First-principles data

formula & space group & method & net spin moment [μ_B/atom] \\
\hline
Ta11PdSi24 & C2 & DFT (r2SCAN) & 0.00 \\